First-principles data

Q: What does HISS give for Mn_Zr in m-ZrO2 (net spin 4 μB at charge +1 and 3 μB at charge 0) (remark: the spin is unsure)?
A: The mass-weighted displacement ΔQ between charge states +1 and 0 is 2.92 amu^½ Å and the maximum displacement of any atom between the q = +1 and q = 0 geometries is 0.21 Å.

Q: What does r²SCAN with a full core hole give for an O atom (neighbours Ga at 1.80 Å (which has 4 O), In at 2.09 Å (5 O), In at 2.15 Å (5 O); 3.24 Å from the defect) at an O vacancy (charge +2; the missing O was bonded to 2 Ga and 1 Zn; nearest metals Ga at 1.7 Å, Ga at 2.3 Å, Zn at 2.5 Å, Ga at 3.4 Å and Zn at 3.7 Å) in amorphous In-Ga-Zn-O (In:Ga:Zn = 2:3:1) (1 eV broadening, energy scale calibrated to ZnO's measured peak) (remark: not checked against measurements; a learned potential made the glass; includes a lasting rearrangement of the glass)?
A: The O K-edge XAS peak cross-section (1st of 4 peaks) is 1.00 Mb, the O K-edge absorption cross section at the 2nd of 4 peaks is 0.78 Mb, the O K-edge absorption cross section at the 3rd of 4 peaks is 0.64 Mb and the O K-edge absorption cross section at the 4th of 4 peaks is 0.43 Mb.

Q: What does HSE give for Hf on La's site next to N on O's site in hexagonal La2O3 (P-3m1) (in its lowest form at each charge) (remark: the supercell may bias an open shell's anisotropy; not checked against measurements)?
A: The formation energy relative to the unstrained crystal at -1.5% hydrostatic volume strain, charge +3, Fermi energy at the valence band edge is 44 meV, the formation energy relative to the unstrained crystal at +1.5% hydrostatic volume strain, charge +3, Fermi energy at the valence band edge is -56 meV, the formation enthalpy change of the defect in charge state +3 with -2% equibiaxial strain in the (001) plane, Fermi energy at the valence-band edge is 168 meV, the formation enthalpy change of the defect in charge state +3 with +2% equibiaxial strain in the (001) plane, Fermi energy at the valence-band edge is 69 meV, the ΔE_form (-1% strain, uniaxial stress ∥ [100], q = +3, EF at VBM, most stable orientation) is 95 meV and the ΔE_form (+1% strain, uniaxial stress ∥ [100], q = +3, EF at VBM, most stable orientation) is 18 meV.

Task: estimate the rev-vdW-DF2 result for breakdown of CH3OH already adsorbed on rhodium (100) into CH3* and OH*.
Answer: stretched C-O bond length in the TS geometry (bond breaking) 1.87 Å, imaginary frequency of the transition state (magnitude, rigid slab) 590 cm-1, net QTAIM charge on the adsorbate in the transition state -0.12 e and ΔE_ZPE‡ for the forward reaction -0.13 eV

Task: estimate the harmonic transition-state theory on optB88-vdW//rev-vdW-DF2 result for the fragmentation of surface-bound Co(CH2CHCH2)(CO)3 into Co(CH2CHCH2)(CO)2 and CO adsorbates on Si-terminated CoSi2(111) after preadsorption of 8.1 × 10¹⁴ H atoms/cm² (1.49 nm² cell) (remark: the same calculation in rev-vdW-DF2 missed its lab check on clean surfaces' barriers; the layer has a lower arrangement that the search missed; may be too fast, as any rise to the separated fragments isn't counted).
Answer: log10 of the forward rate coefficient in s⁻¹ at 200 °C 10.7, log10 of the forward rate coefficient in s⁻¹ at 300 °C 11.1 and log10 of the forward rate coefficient in s⁻¹ at 400 °C 11.4

Q: What does PBEsol on rescaled r²SCAN geometries give for B_i in TiAlN2 (I41/amd) (most stable site, B next to 3 N and 1 Al, B taken from B2H6 with release of H2) (remark: not checked against measurements)?
A: The dissolution energy neglecting zero-point vibrations is 5.21 eV and the ZPE-corrected solution energy (ZPE from r2SCAN) is 4.93 eV.

Q: What does ωB97M-V/SMD//B3LYP-D4 give for Si-C cleavage by OH⁻(aq) in SiF3-CH2CH2SiH3 (cluster model for SiC or SiCO) (3 further explicit waters, etchant at 1 mol/L, associative path) (remark: this method missed its lab check)?
A: The Gibbs free energy barrier at 25 °C (largest rise from the reactants or any preceding minimum) is 142.3 kJ/mol, the log10 k (Eyring, per bond, k in s⁻¹, 25 °C, 1 M etchant) is -12.1 and the Eyring log(k2/M⁻¹ s⁻¹) per bond at 25 °C and infinite dilution is -3.0.

Q: What does finite-field PBEsol give for those unreacted O-H bonds that were held in place (1 per cell) around the step In-O-H* + HfCl4 → In-O-HfCl3* + HCl (earlier: InMe3 binds at O-H and loses Me as CH4, then H2O replaces the grafted group's Me with OH, releasing CH4 (twice)) on Q³ α-cristobalite SiO2(101) surface (4.9 SiOH nm⁻²) (1.6 nm² cell) (remark: not checked against measurements; another conformer than in r2SCAN+rVV10; the product may have lower forms; each bond is taken as a local mode)?
A: The total IR int. of their str. modes (after step, out-of-plane E-field) is 17 km/mol.